P-doped silica glass (PSG, atomic P/Si = 1/8, Si32P4O74 supercell), reaction P-O + H2 → P-H + H-O of one molecule with one P-O bond, one site chosen for a low-lying TS, bond length 1.58 Å, attacked P neighbors: 4 O, leaving O neighbors: 1 P + 1 Si, P–O–Si angle: 143° by rev-vdW-DF2 on r²SCAN+rVV10 geometries (remark: barely checked against measurements; the glass is a bond-switching model; probably about 0.2 eV too low, to judge by coupled cluster on molecules; the highest of 2 saddles; the H passes by way of another atom; a higher saddle may lie on the way) -> barrier height ΔE‡ relative to the infinitely separated molecule and glass 2.03 eV, activation energy relative to the molecule's lowest-energy state next to the bond 2.03 eV
bare Mo(110) surface, reaction [C4H7O]* + Mo(NtBu)2(NMe2)2 → NMe2* + [C4H7O]Mo(NtBu)2(NMe2)* (Mo(NtBu)2(NMe2)2 = bis(tert-butylimido)bis(dimethylamido)molybdenum) at a full inhibitor layer of butanal (bound by butanal → C4H7O* + ½ H2; 5.9 per nm²), less one molecule per cell,, surface cell area 1.54 nm² by rev-vdW-DF2//r²SCAN+rVV10 (remark: not checked against measurements; from a constrained structure, not a true saddle) -> transition-state energy referenced to the reactants at infinite separation 5.24 eV, activation barrier relative to the adsorbed state 5.88 eV
amorphous SiO2 film surface with an areal OH density of 4.1/nm², reaction O-H* + HfCl4 → O-HfCl3* + HCl at a full inhibitor layer of 1,2,4-triazole (bound by triazole + OH* → C2H2N3* + H2O; 3.4 per nm²), less one molecule per cell,, surface cell area 1.45 nm² by ωB97M-V//r²SCAN+rVV10 (remark: not checked against measurements; one patch of a glass that a learned potential made; the slab has a lower form) -> transition-state energy referenced to the reactants at infinite separation -1.03 eV, activation barrier relative to the adsorbed state 0.78 eV, inhibitor-induced shift in transition-state energy (inhibited minus uninhibited surface, each at its best site) -0.32 eV, energy change of reaction from isolated reactants to adsorbed products -1.67 eV, overall reaction energy, separated reactants to separated products -1.25 eV
bare W(110) surface, reaction HfCp(NMe2)3 → C11H22HfN3* + H* (by C-H scission; HfCp(NMe2)3 = (cyclopentadienyl)tris(dimethylamido)hafnium) at a full inhibitor layer of trimethoxy(phenyl)silane (bound by SiPh(OMe)3 → SiC9H13O3* + ½ H2; 1.3 per nm²), surface cell area 1.48 nm² by r²SCAN+rVV10 (remark: not checked against measurements) -> transition-state energy referenced to the reactants at infinite separation -0.33 eV, activation barrier relative to the adsorbed state 0.85 eV, inhibitor-induced shift in transition-state energy (inhibited minus uninhibited surface, each at its best site) 2.88 eV
bare Cu(111) surface, reaction Ru(EtCp)2 → C14H17Ru* + H* (by C-H scission; Ru(EtCp)2 = bis(ethylcyclopentadienyl)ruthenium) at a full inhibitor layer of 1-hexyne (bound by BuCCH → C6H9* + ½ H2; 6.1 per nm²), less one molecule per cell,, surface cell area 1.48 nm² by optB88-vdW//r²SCAN+rVV10 (remark: not checked against measurements; the inhibitors move aside, over an unknown barrier) -> transition-state energy referenced to the reactants at infinite separation 1.78 eV, activation barrier relative to the adsorbed state 2.78 eV, inhibitor-induced shift in transition-state energy (inhibited minus uninhibited surface, each at its best site) 1.61 eV, energy change of reaction from isolated reactants to adsorbed products 1.09 eV
bare Ru(0001) surface, reaction [C4H10O3P]* + MoCl5 → Cl* + [C4H10O3P]MoCl4* at a full inhibitor layer of butylphosphonic acid (bound by BuPO3H2 → PC4H10O3* + ½ H2; 5.7 per nm²), less one molecule per cell,, surface cell area 1.57 nm² by optB88-vdW//r²SCAN+rVV10 (remark: not checked against measurements; includes a rearrangement of the surface; the reference layer relaxed to a lower form; the top may be a constrained point on the way into the layer) -> transition-state energy referenced to the reactants at infinite separation -0.72 eV
amorphous Al2O3 film surface with an areal OH density of 7.2/nm², reaction MoF6 → MoF5* + F* at a full inhibitor layer of butylphosphonic acid (bound by BuPO3H2 + OH* → PC4H10O3* + H2O; 5.4 per nm²), surface cell area 1.11 nm² by HSE06-D3(BJ)//r²SCAN+rVV10 (remark: not checked against measurements; from a constrained structure, not a true saddle; one patch of a glass that a learned potential made; the reference layer relaxed to a lower form; the slab has a lower form) -> transition-state energy referenced to the reactants at infinite separation 5.62 eV, activation barrier relative to the adsorbed state 5.99 eV, inhibitor-induced shift in transition-state energy (inhibited minus uninhibited surface, each at its best site) 7.49 eV
amorphous HfO2 film surface with an areal OH density of 6.7/nm², reaction Hf(NMe2)4 → HfC8H24N4(H)* (in which the surface's O-H bond parts, with what it took from the surface in brackets; Hf(NMe2)4 = tetrakis(dimethylamido)hafnium) at a full inhibitor layer of chlorotrimethylsilane (bound by SiMe3Cl + H* → SiC3H9* + HCl; 2.5 per nm²), surface cell area 1.19 nm² by HSE06-D3(BJ)//r²SCAN+rVV10 (remark: not checked against measurements; one patch of a glass that a learned potential made) -> transition-state energy referenced to the reactants at infinite separation -0.50 eV, activation barrier relative to the adsorbed state 0.53 eV, inhibitor-induced shift in transition-state energy (inhibited minus uninhibited surface, each at its best site) 1.98 eV
NH2/NH-terminated amorphous Si3N4 (4.3 NH2/nm², 4.3 NH/nm²), reaction N-H* + MoCp2H2 → N-MoH2(C5H5)* + CpH (MoCp2H2 = bis(cyclopentadienyl)dihydridomolybdenum) at a full inhibitor layer of acetylacetone (enol) (bound by Hacac + NH2* → C5H7O2* + NH3; 3.4 per nm²), surface cell area 1.16 nm² by HSE06-D3(BJ)//r²SCAN+rVV10 (remark: not checked against measurements; a structure isn't fully relaxed; from a constrained structure, not a true saddle; its edge-sharing tetrahedra may be unusually reactive; one patch of a glass that a learned potential made; the slab has a lower form) -> transition-state energy referenced to the reactants at infinite separation 7.37 eV, activation barrier relative to the adsorbed state 8.07 eV, inhibitor-induced shift in transition-state energy (inhibited minus uninhibited surface, each at its best site) 5.95 eV
hydroxylated monoclinic ZrO2 (-111) surface with a bridging OH density of 4.5 nm⁻², reaction O-H* + Mo(NtBu)2(NMe2)2 → O-Mo(NtBu)2(NMe2)* + HNMe2 (Mo(NtBu)2(NMe2)2 = bis(tert-butylimido)bis(dimethylamido)molybdenum), surface cell area 1.33 nm² by rev-vdW-DF2//r²SCAN+rVV10 (remark: r2SCAN+rVV10 missed its lab check on barriers; a lower path may exist) -> transition-state energy referenced to the reactants at infinite separation -1.12 eV
amorphous MgAl2O4, reaction Al-O + H2O → Al-OH + H-O of one molecule with one Al-O bond, lowest found in a search over such bonds by PBE0-D3(BJ) on r²SCAN+rVV10 geometries (remark: barely checked against measurements; a learned potential made the glass; probably about 0.2 eV too low, to judge by coupled cluster on molecules; the search is unsure in glasses with a metal; the molecule may have easier ways to react) -> barrier height ΔE‡ relative to the infinitely separated molecule and glass -0.08 eV
amorphous SiBCN network in which 8% of the atoms are hydrogen (simulation cell Si28B24N54C8H10), reaction Si-N + H2O → Si-OH + H-N of one molecule with one Si-N bond, single typical site: bond length 1.72 Å, Si under attack with 3 N and 1 C neighbors, departing N with 1 B and 2 Si neighbors at 108° and 117° to the bond by r²SCAN+rVV10 (remark: barely checked against measurements; the glass is a bond-switching model; other bonds change too; this glass's gap and easiest reactions may be those of defects; probably about 0.2 eV too low, to judge by coupled cluster on molecules; the attacked bond doesn't fully break) -> barrier height ΔE‡ relative to the infinitely separated molecule and glass 3.19 eV